{"compound": "4H-SiC", "space_group": "P63mc", "system": "Ti on Si's site next to interstitial O, 4H polytype, charge +1, spin 1/2, on the quasi-cubic site of Si, about Cs symmetry, nucleus: Si with 4 C at 1.84 to 1.88 Å, 1.84 Å from the atom with the most spin, mean of 2 alike", "method": "PBEsol on HSE06 geometries", "remark": "the isotropic part lacks core polarization", "isotropic ²⁹Si hyperfine coupling a [MHz]": 14.6, "axial ²⁹Si hyperfine coupling b (A∥ = a + 2b) [MHz]": 0.11}